Simulation summary

r2SCAN+rVV10 shifted to the HSE06 gap gives Ba4SiI4 [C2/m] a 589 nm index of refraction with vibration direction approximately normal to (100) of 1.96, a b-axis refractive index at 589 nm of 2.09 and a n at 589 nm along the indicatrix axis 5° from the crystallographic c axis of 2.18.

r2SCAN+U shifted to the HSE06 gap predicts that MnFeF4 [Pnc2] has a refractive index along the a axis at 589 nm of 1.55, a b-axis refractive index at 589 nm of 1.54 and a refractive index nc at 589 nm of 1.54.

r2SCAN+U shifted to the HSE06 gap predicts that barium magnesium molybdenum oxide (Ba₃MgMo₂O₉) [C2] has a n at 589 nm along the indicatrix axis 19° from the crystallographic c axis of 1.17, a b-axis refractive index at 589 nm of 2.20 and a principal refractive index at 589 nm (18° from a) of 2.52.

r2SCAN+rVV10 shifted to the HSE06 gap gives rubidium gold phosphide (RbAuP) [Cmce] a refractive index along the a axis at 589 nm of 3.41, a b-axis refractive index at 589 nm of 2.63 and a refractive index nc at 589 nm of 3.13.

r2SCAN+U+rVV10 shifted to the HSE06 gap predicts that CrBr₂·2H₂O [C2/m] has a b-axis refractive index at 589 nm of 1.72, a principal refractive index at 589 nm (42° from a) of 1.81 and a n at 589 nm along the indicatrix axis 47° from the crystallographic c axis of 1.87.

r2SCAN+U shifted to the HSE06 gap predicts that FeLiSiO₄ [Pc] has a b-axis refractive index at 589 nm of 1.71, a principal refractive index at 589 nm (4° from a) of 1.77 and a refractive index at 589 nm nearly normal to the ab plane of 1.79.

r2SCAN+rVV10 shifted to the HSE06 gap predicts that C16H12N2O4S [P-1] has a principal refractive index at 589 nm (52° from a) of 1.54, a principal refractive index at 589 nm (40° from a) of 2.07 and a n at 589 nm along the indicatrix axis 26° from the crystallographic c axis of 2.27.

r2SCAN+rVV10 shifted to the HSE06 gap gives C₉H₁₄N₂O₂S [P-1] a refractive index at 589 nm for light polarized at 24° to b of 1.58, a n at 589 nm along the indicatrix axis 47° from the crystallographic c axis of 1.78 and a principal refractive index at 589 nm (26° from a) of 2.08.

r2SCAN shifted to the HSE06 gap + spin-orbit coupling predicts that the Cs-Rb-Ag-Bi compound CsRbAgBi [Ama2] has a refractive index along the a axis at 589 nm of 3.77, a b-axis refractive index at 589 nm of 4.19 and a refractive index nc at 589 nm of 2.79.

r2SCAN shifted to the HSE06 gap gives silver fluoride (AgF₃) [P6₁22] an ordinary refractive index at 589 nm of 2.58 and a refractive index nc at 589 nm of 3.30.

r2SCAN+rVV10 shifted to the HSE06 gap predicts that C14H8N4S2 [P21/c] has a n at 589 nm along the indicatrix axis 32° from the crystallographic c axis of 1.68, a b-axis refractive index at 589 nm of 2.22 and a principal refractive index at 589 nm (47° from a) of 3.55.

r2SCAN+rVV10 shifted to the HSE06 gap predicts that ULiBr₂Cl₄ [C2] has a principal refractive index at 589 nm (25° from a) of 1.96, a b-axis refractive index at 589 nm of 2.04 and a n at 589 nm along the indicatrix axis 47° from the crystallographic c axis of 2.05.

r2SCAN+rVV10 shifted to the HSE06 gap predicts that NiPSe3 [R-3] has an ordinary refractive index at 589 nm of 3.70 and a refractive index nc at 589 nm of 2.73.

r2SCAN shifted to the HSE06 gap gives rubidium nickel neptunium oxide (Rb₂NiNp₃O₁₂) [R-3m] an ordinary refractive index at 589 nm of 2.16 and a refractive index nc at 589 nm of 2.15.

r2SCAN+rVV10 shifted to the HSE06 gap gives cesium potassium copper antimonide (Cs₄KCuSb₂) [R-3m] an ordinary refractive index at 589 nm of 3.24 and a refractive index nc at 589 nm of 5.08.

r2SCAN+U shifted to the HSE06 gap gives magnesium zinc iron oxide (Mg₆ZnFeO₈) [P4/mmm] an ordinary refractive index at 589 nm of 1.85 and a refractive index nc at 589 nm of 1.83.

r2SCAN shifted to the HSE06 gap predicts that erbium zinc phosphide (ErZn₃P₃) [P6₃/mmc] has an ordinary refractive index at 589 nm of 3.96 and a refractive index nc at 589 nm of 3.99.

r2SCAN+rVV10 shifted to the HSE06 gap gives C21H14F2OS [P21] a b-axis refractive index at 589 nm of 1.63, a refractive index nc at 589 nm of 1.95 and an index of refraction for 589 nm light polarized perpendicular to the bc-plane of 2.35.

r2SCAN shifted to the HSE06 gap gives CuHPO₄ [R-3] an ordinary refractive index at 589 nm of 1.63 and a refractive index nc at 589 nm of 1.66.

r2SCAN+U shifted to the HSE06 gap predicts that magnesium cobalt aluminum oxide (Mg₁₄CoAlO₁₆) [Pmmm] has a refractive index along the a axis at 589 nm of 1.78, a b-axis refractive index at 589 nm of 1.77 and a refractive index nc at 589 nm of 1.76.

r2SCAN shifted to the HSE06 gap gives Ag3TiF9 [Cc] a b-axis refractive index at 589 nm of 0.86, a principal refractive index at 589 nm (9° from a) of 1.13 and a refractive index at 589 nm nearly normal to the ab plane of 1.76.

r2SCAN+rVV10 shifted to the HSE06 gap predicts that C8H10KNO6S [P-1] has a refractive index at 589 nm for light polarized at 22° to b of 1.52, a principal refractive index at 589 nm (32° from a) of 1.75 and a n at 589 nm along the indicatrix axis 29° from the crystallographic c axis of 1.88.

r2SCAN+U+rVV10 shifted to the HSE06 gap predicts that cesium manganese chloride (Cs₆Mn₃Cl₁₄) [P3] has an ordinary refractive index at 589 nm of 1.74 and a refractive index nc at 589 nm of 1.72.

r2SCAN+U shifted to the HSE06 gap gives barium titanium oxide (BaTi₈O₁₆) [I-4] an ordinary refractive index at 589 nm of 2.07 and a refractive index nc at 589 nm of 1.90.